Simulation summary

(101)-oriented alpha-cristobalite SiO<sub>2</sub> with 4.9 Q3 Si-OH surface sites per nm², band of the bend of CH bonded to two C (mixed with the C-C stretch of CH bonded to two C; the 3rd highest in wavenumber of 7 such; one mode per cell) at the reacting site after the step O-H* + SiPh(OMe)3 → O-SiPh(OMe)2* + MeOH, cell area 1.6 nm² by r2SCAN+rVV10 (remark: the product may have lower forms) => share of the named motion in the band 45 %
InGaZnO<sub>4</sub> (amorphous, low density, 4.75 g/cm³), In atom (with a share of the trapped electrons; neighbours O at 2.16, 2.16, 2.32 and 2.52 Å; nearest metal Ga at 2.70 Å; 1.8 Å from the defect) at an O vacancy (charge 0; the missing O was bonded to 2 In and 1 Ga; nearest metals Ga at 1.6 Å, In at 1.8 Å, In at 2.4 Å, Ga at 3.4 Å and In at 3.6 Å) by HSE06 ΔSCF on r2SCAN geometries (remark: not checked against measurements; a learned potential made the glass) => core-level In 3d binding-energy shift (relative to its element's mean in the defect-free film) 0.11 eV
α-Ga2O3 in R-3c, Zr on Ga's site, in the growth that favours it most, with chemical potentials relative to the elements of -4.57 eV for Zr and -0.17 eV for Ga by r2SCAN with HSE06 band edges + a hydrogenic model with r2SCAN's band mass (remark: not checked against measurements) => formation energy with Fermi level at valence band top (charge 0) 2.21 eV
polar orthorhombic (Pca21) ZrO2 with Y on 6.25% of the cation sites and compensating vacancies on 1.56% of the O sites, (111) film at -3% biaxial strain, one quasi-random Zr30Y2O63 cell by r2SCAN (remark: not checked against measurements) => mean static permittivity (at fixed strain) 27.1, static permittivity normal to the film (at fixed strain) 27.0, mean optical permittivity 4.95, static permittivity along the long axis a (at fixed strain) 20.7, static permittivity along b (at fixed strain) 25.9, static permittivity along the polar axis c (at fixed strain) 34.7
Mo3Al in Pm-3n, W on Al's site by r2SCAN => relaxation volume (216-site supercell) 4.2 Å³, distance from the defect atom to the nearest Mo atom 2.78 Å, Bader charge of the W defect atom -0.22 e
aqueous equilibrium [HfCl(OH)(H2O)6]²⁺ + Cl⁻ + H⁺ ⇌ [HfCl2(H2O)5]²⁺ + 2 H2O by ωB97M-V/SMD//B3LYP-D4 with 12 explicit outer waters plus a DLPNO-CCSD(T) correction found without them (remark: not checked against measurements, and ωB97M-V/SMD's mean absolute error on binding constants is 1.8 log units) => log10 of the equilibrium constant at 25 °C 1.3
(001) SnF<sub>4</sub> surface, reaction Sn* + 4 F* + Sn(acac)2(g) → Sn vacancy + SnF3(acac)(g) + SnF(acac)(g) at a top Sn atom (originally bonded to 6 F), 1.65 nm² surface cell by HSE06-D3(BJ)//r2SCAN+rVV10 (remark: r2SCAN+rVV10 missed its lab check on which materials etch) => overall reaction energy per atom removed 3.35 eV
anatase TiO2 with 2 Sn for Ti in 8 formula units, one quasi-random cell, stress-free, space group C2/m, the ideal anatase cell's axes a ≤ b, single domain at 0 K and fixed strain by LDA (remark: the same calculation in r2SCAN+rVV10 missed its lab check) => permittivity between fields of ±1 MV/cm (along a) 46.5, polarization induced by 1 MV/cm (along a) 4.03 μC/cm², energy density stored at 1 MV/cm (along a) 1.99 J/cm³
perovskite SrHfO<sub>3</sub> with 4 Sr replaced by Ca in a supercell of 8 formula units, one quasi-random cell, stress-free, space group Pm, pseudocubic axes a ≤ b ≤ c, single domain at 0 K and fixed strain by PBEsol (remark: not checked against measurements; the perovskite cell's tilts and polarity may come from its cation order; the cell is polar, so this may be a frozen ferroelectric's response) => permittivity between fields of ±1 MV/cm (along a) 36.8, polarization induced by 1 MV/cm (along a) 3.17 μC/cm², energy density stored at 1 MV/cm (along a) 1.58 J/cm³
adsorbed TiCl<sub>4</sub> on the hydroxylated (-111) surface of monoclinic ZrO<sub>2</sub>, with 4.5 bridging OH groups per nm², intact molecule, surface coverage 0.75 nm^-2 by rev-vdW-DF2//r2SCAN+rVV10 (remark: not checked against measurements; a bond of the surface opens) => adsorption energy (negative if bound) -2.38 eV
transition state for diffusion of N into the Si-terminated tetragonal MoSi2(112) surface, 1.2 N atoms per nm², between the lowest-energy site up to 2.15 Å below the surface and the lowest-energy site 2.15–4.3 Å below it by rev-vdW-DF2 => vibrational frequency of N in the fixed host (lower of two modes across the path) 578 cm⁻¹, vibrational frequency of N in the fixed host (higher of two modes across the path) 611 cm⁻¹
the aqueous cleavage of the Si-Si bond of SiF-Si across the dimer of a nine-atom cage cut from Si(100) and capped with H (a cluster model of silicon) by F⁻, 3 further explicit waters, etchant at 1 mol/L, associative path by ωB97M-V/SMD//B3LYP-D4 (remark: this method missed its lab check; the change with temperature is unreliable) => Gibbs energy barrier at 80 °C (largest rise from the reactants or any minimum reached first) 52.3 kJ/mol, log10 of the Eyring rate per bond in s⁻¹ (80 °C, 1 mol/L of etchant) 5.1
surface reaction CH<sub>3</sub>C(O)NCH* + O* ⟶ CH<sub>3</sub>C(O)NC* + OH* on the Rh(111) slab by rev-vdW-DF2 => C-H distance in the transition state (breaking bond) 1.46 Å, H-O distance in the transition state (forming bond) 1.19 Å, magnitude of the transition state's imaginary frequency (rigid slab) 1438 cm-1, net Bader charge on the adsorbate in the transition state -1.04 e, zero-point correction to the forward barrier -0.18 eV
an isolated pair of neutral Ar and Rb atoms, lowest electronic state found, relative to the separate atoms by scalar-relativistic PBE0 (remark: not checked against measurements) => interaction energy (0.2 Å apart) 12071.7 eV, interaction energy (0.25 Å apart) 7383.4 eV, interaction energy (0.3 Å apart) 4822.1 eV, interaction energy (0.35 Å apart) 3340.0 eV, interaction energy (0.4 Å apart) 2414.0 eV, interaction energy (0.45 Å apart) 1741.7 eV
amorphous HfO<sub>2</sub> film surface with an areal OH density of 6.7/nm², reaction O-H* + Hf(MeCp)2Me(OMe) → O-Hf(MeCp)2(OMe)* + CH4 (Hf(MeCp)2Me(OMe) = methoxo(methyl)bis(methylcyclopentadienyl)hafnium) at a full inhibitor layer of acetylacetone (enol) (bound by Hacac + OH* → C5H7O2* + H2O; 3.3 per nm²), lateral cell area 1.19 nm², under 10 Pa of gas by transition-state theory on r2SCAN+rVV10 (remark: not checked against measurements; a higher saddle may lie on the way; a spectator ligand has slipped on or left its metal; a surface atom is drawn up, over an unknown barrier; an unconfirmed saddle; one patch of a glass that a learned potential made; the separated products may be too high; with estimated vibrations) => log10 of the net rate per site in s⁻¹, ignoring competing reactions (150 °C) -29.8, log10 of the net rate per site in s⁻¹, ignoring competing reactions (250 °C) -25.0, log10 of the net rate per site in s⁻¹, ignoring competing reactions (350 °C) -21.8
diamond cubic silicon, Ru<sub>i</sub> defect, charge +1, spin 1/2, about D2d symmetry, nucleus: Si with 4 Si at 2.36 Å, 6.11 Å from the atom with the most spin, mean of 8 alike by r2SCAN on HSE06 geometries => net spin on the atom (in its Voronoi cell) 0.005 electrons
pristine RuAl (110) facet, surface Ru atom (bonded to 6 Al and 4 Ru, and to 2 C of the adsorbate; 0.2 Å above the adsorbate-free surface's top heavy atom) beside intact adsorbed Mo(CO)6, adsorption density 1.00 nm⁻² by r2SCAN+rVV10 (remark: at best metastable, as a reacted form is lower) => shortest bond length Ru-Al 2.58 Å, longest bond length Ru-Al 2.77 Å, shortest bond length Ru-Ru 2.93 Å, longest bond length Ru-Ru 3.12 Å, shortest bond length Ru-C (to the adsorbate) 2.01 Å, longest bond length Ru-C (to the adsorbate) 2.39 Å
the aqueous cleavage of the Ta-O bond of TaO(OH)2-OTaO(OH)2 (a cluster model of Ta2O5) by acid hydrolysis with H3O⁺, no further explicit waters, etchant at 1 mol/L, hydrolysis by r2SCAN-D4/SMD//B3LYP-D4 (remark: this method missed its lab check; includes the metal's uptake of water; the metal may hold too few waters; with so few waters the separated reactants lie too high, so the etchant seems too reactive; forms with a further bridge, which can be much lower, were left out) => Gibbs energy of the reactant complex relative to the separated reactants (25 °C) -68.2 kJ/mol, Gibbs energy of the transition state relative to the separated reactants (Ta-O breaks, 25 °C) -11.3 kJ/mol, Gibbs energy of the product complex relative to the separated reactants (25 °C) -21.0 kJ/mol
rupture of the Si–N bond of Si(NH<sub>2</sub>)<sub>3</sub>-N(SiH<sub>3</sub>)<sub>2</sub> (a molecular model of silicon nitride) by the HF<sub>2</sub>⁻ anion together with the NH<sub>4</sub>⁺ cation in water, microsolvated by 3 additional H2O, c(preassociated etchant) = 1 mol/L, associative path by r2SCAN-D4/SMD//B3LYP-D4 (remark: this method missed its lab check) => Gibbs energy of the reactant complex relative to the separated reactants (25 °C) 3.7 kJ/mol, Gibbs energy of the first transition state relative to the separated reactants (Si-F forms, 25 °C) 23.9 kJ/mol, Gibbs energy of the first intermediate relative to the separated reactants (adduct, 25 °C) -33.4 kJ/mol, Gibbs energy of the second transition state relative to the separated reactants (2 H transfers, 25 °C) -9.2 kJ/mol, Gibbs energy of the second intermediate relative to the separated reactants (adduct, 25 °C) -26.5 kJ/mol, Gibbs energy of the third transition state relative to the separated reactants (Si-F forms, 25 °C) -10.8 kJ/mol
rutile (titania), nearest-neighbor V<sub>O</sub>–Al<sub>Ti</sub> pair, charge +2, spin 1/2, about C1 symmetry, nucleus: O with 2 Ti at 1.86 to 2.12 Å and 1 Al at 1.89 Å, 2.58 Å from the atom with the most spin by r2SCAN on HSE06 geometries => net spin on the atom (in its Voronoi cell) 0.038 electrons
gas-phase dissociative electron attachment e⁻ + Ru(allyl)(CO)3 → Ru(CO)3 + allyl⁻ by ωB97M-V//ωB97X-D3(BJ) (remark: not checked against measurements) => thermochemical threshold energy at 0 K 2.21 eV
a-InGaZnO (In:Ga:Zn = 3:2:1), O atom (bonded to 2 In and 1 Ga at 1.83 to 2.14 Å), pristine structure from quench run 1 by HSE06 on r2SCAN geometries (remark: such values missed their lab check; a learned potential made the glass) => quadrupole coupling C_Q of ¹⁷O 5.13 MHz
beta-silicon nitride in P6<sub>3</sub>/m, Cd<sub>Si</sub> defect, net magnetization 1 μB (q = -1), 0 μB (q = -2) by HSE06 => mass-weighted displacement ΔQ between the charge states (-1/-2) 1.36 amu^½ Å, largest displacement of an atom between the charge states (-1/-2) 0.09 Å
a-InGaZnO (In:Ga:Zn = 2:2:1), O atom (of a hydroxyl; neighbours Zn at 1.99 Å (which has 4 O), In at 2.16 Å (6 O), In at 2.51 Å (6 O); H at 0.971 Å; 0.97 Å from the defect) at interstitial H (charge +1; as a hydroxyl; nearest metals Zn at 2.3 Å, In at 2.5 Å, Zn at 2.6 Å, In at 2.6 Å and In at 2.8 Å) by r2SCAN (remark: not checked against measurements; a learned potential made the glass; without the cell's charged background, about 0.2 eV higher per unit of positive charge; with the core hole its sign may differ) => initial-state O 1s binding-energy shift (relative to its element's mean in the defect-free film) 0.59 eV, initial-state O 1s binding-energy shift (relative to the same atom without the defect) 1.14 eV
α-PbO2-type TiO2 with 1 B for Ti and 1 F for O in 8 formula units, lowest arrangement found, stress-free by PBEsol (remark: the same calculation in r2SCAN+rVV10 missed its lab check; these methods wrongly put other TiO2 phases below rutile; the α-PbO2-type cell's phonons weren't tested) => energy relative to the rutile phase 9.8 meV per formula unit
gas-phase reaction AsCl2(NEtMe) → AsCl2 + NEtMe by PBE0-D3(BJ) => As-N distance to the leaving ligand in the reactant 1.804 Å, total Wiberg-Mayer bond order to the leaving ligand 1.00, relaxed force constant of the bond that breaks 324 N/m, Bader charge on the leaving ligand in the reactant -0.40 e, electronic dissociation energy to unrelaxed fragments 265 kJ/mol
Cu<sub>2</sub>O(100) with bridging OH at an areal density of 5.6/nm², standing in for copper's native oxide, reaction O-H* + Hf(OtBu)4 → O-Hf(OtBu)3* + tBuOH (Hf(OtBu)4 = tetrakis(tert-butoxo)hafnium), 1.43 nm² supercell by optB88-vdW//r2SCAN+rVV10 (remark: not checked against measurements) => reaction energy (from the separated reactants to the adsorbed products) -1.92 eV, reaction energy (from the separated reactants to the separated products) -1.07 eV, reaction energy (from the separated reactants to the separated products, with the surface annealed) -1.28 eV, desorption energy of the gaseous product 0.85 eV
H interstitial near the m-HfO<sub>2</sub>(001)/a-SiO<sub>2</sub> interface, 0.6 Å into the monoclinic HfO2 from interface 2, bonded to 1 O at charge +2, bonded to 1 Hf + 1 Si at charge -1, Fermi level at the VBM of monoclinic HfO2, against H2 molecules by HISS (remark: one site in one model; its depth differs with its charge; not checked against measurements) => formation energy (charge +1) -3.57 eV, formation energy (charge -1) 6.12 eV
the reaction cyclo[C(CHCH3)CHCHCHCH]* + O* → cyclo[C(CHCH2)CHCHCHCH]* + OH* on Ru(10-11) by RPBE//rev-vdW-DF2 => activation barrier from the separately adsorbed reactants 1.37 eV
tetragonal (P42/nmc) HfO2 with Y on 12.5% of the cation sites and compensating vacancies on 3.12% of the O sites, stress-free, one quasi-random Hf28Y4O62 cell by r2SCAN+rVV10 (remark: not checked against measurements; the tetragonal cell is distorted, and is tetragonal only on average) => calculated band gap (counting any defect levels) 4.9 eV
Si dangling bond back-bonded to three Si atoms near the Al<sub>2</sub>O<sub>3</sub>/Si(001) interface, 0.9 Å into the Si from interface 1, the upper (001) face of Si against Al2O3, total charge 0, reaction: Si• + H2 → Si-H + H by RPBE (remark: one path at one site in one model; the bonds that change differ from those named; the released atom ends up bonded, not free; the same calculation in HSE06 missed its lab check) => forward barrier 0.92 eV, reverse barrier 1.32 eV, reaction energy (final less initial state) -0.40 eV
bond scission N<sub>2</sub>H<sub>4</sub>(a) → NH<sub>2</sub>NH(a) + H(a) on Mo(110) with an ethylbenzene adlayer of 1.1 molecules/nm², 1.75 nm² cell, PhEt: ethylbenzene by harmonic transition-state theory on optB88-vdW//rev-vdW-DF2 (remark: the same calculation in rev-vdW-DF2 missed its lab check on clean surfaces' barriers; any barrier to entering the layer is left out) => log10 of the reaction probability per collision from the gas (300 °C, if the layer doesn't block it) 0.0